Calculated properties

Q: What does r²SCAN give for the intrinsic stacking fault (ISF) on (111) in random fcc Ir$_{0.5}$Pt$_{0.5}$ (solute atoms not allowed to segregate) (remark: this method missed its lab check)?
A: The fault energy is 381 mJ/m².

Task: estimate the r2SCAN + transition-state theory result for an O vacancy in amorphous InGaZnO4 of low density (5.53 g/cm³) (mean over sites) (remark: a learned potential made the glass; not checked against measurements).
Answer: log10 of the lowest-barrier hop's rate per second (charge +2, the vacancy moves, at 100 °C) 4.2, log10 of the lowest-barrier hop's rate per second (charge +2, the vacancy moves, at 250 °C) 6.7 and log10 of the lowest-barrier hop's rate per second (charge +2, the vacancy moves, at 400 °C) 8.1

Task: estimate the ωB97M-V//ωB97X-D3(BJ) result for the gas-phase electron-impact dissociative ionization IrO$_2$(OH)$_2$ + e⁻ → OH⁺ + IrO$_2$(OH) + 2e⁻ (remark: not checked against measurements).
Answer: thermochemical threshold energy at 0 K 14.58 eV

Task: estimate the transition-state theory on optB88-vdW//r2SCAN+rVV10 result for the reaction Ru(tmm)(CO)3 → C7H5O3Ru* + H* (by C-H scission; Ru(tmm)(CO)3 = tricarbonyl(trimethylenemethane)ruthenium) at a full inhibitor layer of acetylacetone (enol) (bound by Hacac → C5H7O2* + ½ H2; 2.7 per nm²), less one molecule per cell, on pristine W(110) (lateral cell area 1.48 nm², under 10 Pa of gas) (remark: not checked against measurements; assumes that the H is carried off; with estimated vibrations).
Answer: log10 of the net rate per site in s⁻¹, ignoring competing reactions (150 °C) 4.2, log10 of the net rate per site in s⁻¹, ignoring competing reactions (250 °C) 4.2 and log10 of the net rate per site in s⁻¹, ignoring competing reactions (350 °C) 4.1

Q: What does r2SCAN-D4//PBE0-D3(BJ) give for the gas-phase reaction Cu(nacnac)(py) → Cu(nacnac) + pyridine (nacnac: N,N'-dimethyl-2,4-pentanediiminato, py: pyridine) (remark: this method missed its lab check)?
A: The bond dissociation enthalpy at 298 K is 116.9 kJ/mol.

Q: What does harmonic transition-state theory on r2SCAN+rVV10//rev-vdW-DF2 give for N$_2$* dissociation into 2 N* on the Ni/Si-terminated NiSi(111) surface (remark: the same calculation in rev-vdW-DF2 missed its lab check on barriers)?
A: The log10 of the forward rate constant in s⁻¹ (200 °C) is 1.8, the log10 of the forward rate constant in s⁻¹ (300 °C) is 3.9, the log10 of the forward rate constant in s⁻¹ (400 °C) is 5.3, the log10 of the backward rate constant in s⁻¹ (300 °C, per site at unit coverages) is -7.4 and the log10 of the reaction probability per collision from the gas (300 °C) is -9.7.

Task: estimate the HSE06 on r2SCAN geometries result for an In atom (neighbours O at 2.14, 2.15, 2.15, 2.15, 2.18 and 2.46 Å; nearest metal In at 3.23 Å; 3.75 Å from the defect) at interstitial H (charge 0; as H on metal; nearest metals Zn at 1.7 Å, In at 2.7 Å, In at 2.9 Å, Zn at 2.9 Å and In at 3.5 Å) in a-In–Ga–Zn–O with cation ratio In:Ga:Zn = 5:1:3 (remark: a learned potential made the glass; the structure isn't a minimum in HSE06; this method's Ga and In couplings were 30 to 70% too small in two measured radicals; the isotropic part lacks core polarization; this form is never the stable one in HSE06).
Answer: isotropic ¹¹⁵In hyperfine coupling -18.8 MHz, principal ¹¹⁵In hyperfine value (smallest in size) -18.5 MHz, principal ¹¹⁵In hyperfine value (middle in size) -18.6 MHz and principal ¹¹⁵In hyperfine value (largest in size) -19.4 MHz

Q: What does B2GP-PLYP-D3(BJ)//ωB97X-D3(BJ) give for the gas-phase dissociative electron attachment e⁻ + SiF(OMe)2 → SiF(OMe) + OCH3⁻ (remark: not checked against measurements)?
A: The thermochemical threshold energy at 0 K is 1.35 eV.

Q: What does HSE06-D3(BJ)//r2SCAN+rVV10 give for the reaction O-[C3H9Si]* + Ta(NtBu)(NMe2)3 → O-Ta(NtBu)(NMe2)2* + [C3H9Si]NMe2 (Ta(NtBu)(NMe2)3 = (tert-butylimido)tris(dimethylamido)tantalum) at a full inhibitor layer of (dimethylamino)trimethylsilane (bound by SiMe3(NMe2) + H* → SiC3H9* + C2H7N; 0.7 per nm²) on methylated a-SiO$_2$ slab modeling SiOCH, bearing 2.8 Si-CH$_3$ groups and 1.4 OH groups per nm² (supercell area of 1.45 nm²) (remark: not checked against measurements; one patch of a glass that a learned potential made; the slab may have a lower form)?
A: The reaction energy (from the separated reactants to the adsorbed products) is -0.47 eV and the reaction energy (from the separated reactants to the separated products) is -0.43 eV.

Q: What does r2SCAN+rVV10 give for monoclinic (P21/c) Hf0.5Zr0.5O2 with La on 6.25% of the cation sites, Ti on 3.12% of the cation sites and compensating vacancies on 1.56% of the O sites (stress-free, one quasi-random Zr15Hf14La2TiO63 cell)?
A: The mean Born effective charge of La is 4.31 e, the mean Born effective charge of Hf is 5.16 e, the mean Born effective charge of Zr is 5.26 e, the mean Born effective charge of Ti is 4.74 e and the mean Born effective charge of O is -2.61 e.

Q: What does transition-state theory on r2SCAN+rVV10 give for the reaction HfCl4 → HfCl3* + Cl* at a full inhibitor layer of thiophene (bound by thiophene → C4H4S*; 2.5 per nm²) on pristine Ru(0001) (lateral cell area 1.57 nm², under 10 Pa of gas) (remark: not checked against measurements; an unconfirmed saddle; the product can fall back, so it assumes a further step that takes 1 s; with estimated vibrations)?
A: The log10 of the net rate per site in s⁻¹, ignoring competing reactions (150 °C) is 0.0, the log10 of the net rate per site in s⁻¹, ignoring competing reactions (250 °C) is -2.4 and the log10 of the net rate per site in s⁻¹, ignoring competing reactions (350 °C) is -4.1.

Q: What does ωB97X-D3(BJ) give for the TS of the ligand exchange MoF$_6$(g) + Al(CH$_3$)$_3$(g) → Mo(CH$_3$)F$_5$(g) + Al(CH$_3$)$_2$F(g) (along the singlet reaction coordinate)?
A: The Al-F distance (forming bond) is 2.02 Å and the Al-F Mayer bond order (forming bond) is 0.24.

Task: estimate the PBE0-D3(BJ) result for gaseous WF5(NEtMe).
Answer: dipole moment 5.64 D, HOMO energy -8.19 eV, calculated HOMO-LUMO gap 4.47 eV, zero-point energy 322.2 kJ/mol, standard entropy at 298 K 484 J/(mol K) and harmonic wavenumber of the strongest infrared band 679 cm-1

Q: What does HSE06 on r2SCAN geometries give for a Ga atom (bonded to 5 O at 1.88 to 2.09 Å) in amorphous In-Ga-Zn oxide (In:Ga:Zn = 2:2:1) (defect-free, quenched sample 1) (remark: such values missed their lab check; a learned potential made the glass)?
A: The quadrupole coupling C_Q of ⁷¹Ga is -6.8 MHz.

Q: What does transition-state theory on ωB97M-V//PBE0-D3(BJ) give for the gas-phase reaction Mg(OtBu)2 + NH3 → Mg(NH2)(OtBu) + tBuOH (remark: not checked against measurements; the saddle lies below the separated products; the reactants first form a complex; the barrier from the reactants' complex may be much higher)?
A: The log10 of the rate per molecule in s⁻¹ under 100 Pa of the co-reactant (200 °C) is 2.0, the log10 of the rate per molecule in s⁻¹ under 100 Pa of the co-reactant (300 °C) is 3.1 and the log10 of the rate per molecule in s⁻¹ under 100 Pa of the co-reactant (400 °C) is 4.0.

Task: estimate the transition-state theory with Eckart tunneling on PW6B95-D3(BJ)//ωB97X-D3(BJ) result for the gas-phase oxidative addition Ir(Me-amd)(CO) + NH3 → IrH(Me-amd)(NH2)(CO) (Me-amd: N,N'-dimethylacetamidinate) (remark: the same calculation in ωB97M-V missed its lab check on rates; overstated, as the saddle lies below the reactants; may be far slower at low pressure).
Answer: log10 of the rate constant in cm³ molecule⁻¹ s⁻¹ (100 °C, high-pressure limit) -9.3, log10 of the rate constant in cm³ molecule⁻¹ s⁻¹ (200 °C, high-pressure limit) -9.6, log10 of the rate constant in cm³ molecule⁻¹ s⁻¹ (300 °C, high-pressure limit) -10.2 and log10 of the rate constant in cm³ molecule⁻¹ s⁻¹ (400 °C, high-pressure limit) -10.6

Task: estimate the LAK + Landauer transport result for Cl substituting for Sc at the Σ11 (113)[1-10] symmetric tilt grain boundary in L12 Al3Sc (1.81 solute atoms per nm²) (remark: the same calculation in r2SCAN missed its lab check on pure metals' clean boundaries; may not be converged).
Answer: specific resistance added to the clean boundary's 0.1 fΩ m², specific resistance 1.87 fΩ m², mean electron reflection probability 51.7 % and Landauer conductance per area 0.2757 ×10¹⁵ S/m²

Task: estimate the r2SCAN+rVV10 result for a C atom (bonded to 3 H and Al, and to Si of the surface) of intact adsorbed AlHMe2 on p(2×2) asymmetric-dimer reconstruction of clean Si(100) (adsorbate coverage of 0.85 per nm²) (remark: at best metastable, as a reacted form is lower).
Answer: shortest bond length C-H 1.10 Å, longest bond length C-H 1.11 Å, bond length C-Al 2.18 Å, bond length C-Si (to the surface) 2.03 Å and height above the adsorbate-free surface's top heavy atom 1.5 Å

Q: What does PBE0-D3(BJ)//ωB97X-D3(BJ) give for gaseous VCl3(NMe2) (name: trichloro(dimethylamido)vanadium) (remark: not checked against measurements; the double hybrid and the other functionals disagree)?
A: The adiabatic ionization energy is 8.38 eV.

Task: estimate the RPBE//r2SCAN+rVV10 result for the etch step *Hf + *OH + HF(g) → *Hf-F + H2O(g) (HF turning OH into H2O) on aminated monoclinic-phase HfO$_2$(001) whose surface holds 3.8 bridging NH$_2$ and 3.8 bridging OH per nm² (cell area 1.06 nm²) (remark: not checked against measurements; other bonds change too; the surface is metastable, as it has a lower form).
Answer: reverse barrier (from the adsorbed products) 0.26 eV and overall barrier (largest rise from any state to a later one, desorption included) 0.24 eV

Q: What does B2GP-PLYP-D3(BJ)//ωB97X-D3(BJ) give for gaseous Rh(MeCp)⁻ (quartet, anion of: (methylcyclopentadienyl)rhodium) (remark: the doublet is spin-contaminated, so the true gap may differ much)?
A: The electronic energy of the doublet relative to the quartet is 0.36 eV.

Task: estimate the a mean-field microkinetic model on optB88-vdW//rev-vdW-DF2 (worse than guessing on published processes) result for thermal ALD of Mo3Si on Si-terminated Mo3Si(110) from Mo((CH3)3CN)2(N(CH3)2)2, then SiH4 (doses: 10 Pa for 2 s then 100 Pa for 10 s, with 5 s purges) (remark: this model missed its lab check; growth from the precursor alone may be false; the model has no sink for the precursor's carbon, so any that stays limits growth; saturation is unsure, as dense layers rebuild the surface; unlimited, CVD-like growth from an endless supply of gas, off the film's composition, with solid Si3N4 favoured; the precursor alone deposits more if its residues can form a compound).
Answer: net Mo growth per cycle (300 °C) 0.72 atoms/nm², net Si growth per cycle (300 °C) 1.4 atoms/nm², net Mo growth per cycle (400 °C) 23 atoms/nm² and net Si growth per cycle (400 °C) 46 atoms/nm²

Q: What does ωB97M-V/SMD//B3LYP-D4 give for the fourth transition state in the aqueous cleavage of the Si-N bond of Si(OH)3-NHSi(CH3)3 (a cluster model of SiCN) by F⁻ (3 further explicit waters, etchant at 1 mol/L, associative path; at this point: Si-N breaks)?
A: The Si-N Wiberg bond order (bond to the leaving group) is 0.24, the intrinsic atomic orbital charge on the central Si is 1.88 e and the intrinsic atomic orbital charge on the leaving N is -0.95 e.

Q: What does B2GP-PLYP-D3(BJ)//ωB97X-D3(BJ) give for the gas-phase dissociative electron attachment e⁻ + SiMe(OH)3 → SiMe(OH)2⁻ + OH (remark: not checked against measurements)?
A: The thermochemical threshold energy at 0 K is 4.79 eV.

Task: estimate the ωB97X-D3(BJ) result for gaseous IrO(OH)2 (name: dihydroxooxoiridium).
Answer: Hirshfeld charge on the Ir atom 0.44 e, Hirshfeld charge on the lone O on the central Ir -0.23 e, Hirshfeld charge on each hydroxo ligand -0.11 e, Hirshfeld spin population on the Ir atom 0.57, Hirshfeld spin population on the lone O on the central Ir 0.41 and Hirshfeld spin population on each hydroxo ligand 0.01

Task: estimate the ωB97M-V//ωB97X-D3(BJ) result for the reaction As(CF$_3$)$_3$⁺(g) → As(CF$_3$)$_2$(g) + CF$_3$⁺(g) (remark: not checked against measurements).
Answer: dissociation energy at 0 K 1.10 eV

Q: What does HSE06 on r2SCAN+rVV10 geometries give for the polar Pca2₁ phase of ZrO$_2$ with 6.25 cat.% Y and compensating vacancies on 1.56% of O sites ((001) film, ε$_{xx}$ = ε$_{yy}$ = -3%, single SQS cell (Zr$_{30}$Y$_2$O$_{63}$), lowest unconstrained switching pathway found, 32 f.u. switched)?
A: The calculated band gap (at the transition state) is 5.00 eV.

Task: estimate the RPBE//rev-vdW-DF2 result for H$_2$ on CH$_2$CHCH$_2$-precovered Rh(111) (2.0 CH$_2$CHCH$_2$/nm²) (A = 1.01 nm²) (remark: the same calculation in rev-vdW-DF2 missed its lab check on clean surfaces; it may split as it lands).
Answer: adsorption energy (negative if bound) -0.11 eV and change in adsorption energy from the clean surface (positive if weaker) 0.11 eV

Task: estimate the harmonic transition-state theory on RPBE//rev-vdW-DF2 result for the reaction SiCl2N(C(CH3)(NCH3))(CH3)* → SiClN(C(CH3)(NCH3))(CH3)* + Cl* on Sc/Si-terminated ScSi(010) (axes c < a < b).
Answer: log10 of the forward rate constant in s⁻¹ (200 °C) 10.6, log10 of the forward rate constant in s⁻¹ (300 °C) 11.0 and log10 of the forward rate constant in s⁻¹ (400 °C) 11.2

Q: What does GGA-PBEsol give for tetragonal (P42/nmc) Hf0.5Zr0.5O2 with Mg on 3.12% of the cation sites and compensating vacancies on 1.56% of the O sites (stress-free, one quasi-random Zr16Hf15MgO63 cell) (remark: not checked against measurements)?
A: The calculated band gap (counting any defect levels) is 4.12 eV.

Q: What does r2SCAN-D4//PBE0-D3(BJ) give for the gas-phase reaction Cu(acac)(NMe3) → Cu(acac) + NMe3 (acac: acetylacetonato) (remark: this method missed its lab check)?
A: The bond dissociation enthalpy at 298 K is 134.6 kJ/mol.

Task: estimate the scalar-relativistic r2SCAN result for a free pair of neutral argon and lead atoms (putative electronic ground state).
Answer: energy of the next electron configuration found above the lowest (0.45 Å apart) 0.50 eV, energy of the next electron configuration found above the lowest (0.5 Å apart) 0.37 eV, energy of the next electron configuration found above the lowest (0.6 Å apart) 0.22 eV, energy of the next electron configuration found above the lowest (0.7 Å apart) 0.83 eV, energy of the next electron configuration found above the lowest (2.8 Å apart) 0.80 eV and energy of the next electron configuration found above the lowest (3 Å apart) 0.53 eV